DFT results

r²SCAN predicts that ClFRb in I4/mmm (remark: doubtful) has a hole effective mass mh* harmonically averaged over directions of 3.726 mₑ.
HSE gives Cl6GaMgTl in P312 a lowest optical phonon frequency at Γ (imaginary shown as negative) of 36.56 cm⁻¹.
PBEsol+D3(BJ) gives F3GaK in P-1 (remark: doubtful: it includes the strain energy of another functional's geometry) a ΔHf of -2.55 eV atom⁻¹.
SevenNet-l3i5 (machine-learned potential) predicts that LuSSeTl in P-6m2 has a lowest optical phonon frequency at Γ (imaginary shown as negative) of 26.48 cm⁻¹.